First-principles data

bare GaAs(110), reaction Zn(CH3)2(g) → ZnCH3* + CH3* (dissociative adsorption; ZnCH3 goes to the As atom and CH3 to the Ga atom) at two top atoms that face each other across a trough (bare Ga and bare As), cell cross-section 1.35 nm² parallel to the surface / r²SCAN+rVV10 / length of the new Zn-As bond in the product 2.37 Å / length of the new C-Ga bond in the product 2.00 Å